Computed values

* COF$_2$/α-cristobalite SiO$_2$(101), single-silanol density 4.9 nm⁻², coverage 0.61 × 10¹⁴ cm⁻², molecular state: ωB97M-V//r2SCAN+rVV10 (remark: the same calculation in r2SCAN+rVV10 missed its lab check; at best metastable, as a reacted form is lower in r2SCAN+rVV10) adsorption energy (negative if bound) -0.44 eV
* atomic F adsorbed on aminated monoclinic HfO2(001), with 3.8 bridging NH2 and 3.8 bridging OH per nm², coverage 0.95 per nm²: rev-vdW-DF2//r2SCAN+rVV10 (remark: not checked against measurements; the surface is metastable, as it has a lower form; a bond of the surface opens) adsorption energy (negative if bound) -3.33 eV, adsorption energy (against half a free F2 molecule) -2.15 eV